At the MACE-MPA-0 (machine-learned potential) level, Cu6RhIr [P-6m2, hexagonal] shows an incompressibility of 157 GPa.
At the DFT (PBEsol) level, CdKSb [P4/nmm, tetragonal] shows an incompressibility of 25 GPa.
At the DFT (PBEsol) level, antifluorite lithium selenide shows an incompressibility of 35 GPa.
Measurements on BaTe (Fm-3m) find a bulk modulus of 29.4 GPa (high-pressure x-ray diffraction). According to DFT (PBEsol), rocksalt barium telluride [Fm-3m, cubic] ((110) biaxial strain, ε = +2%) has an incompressibility of 29 GPa.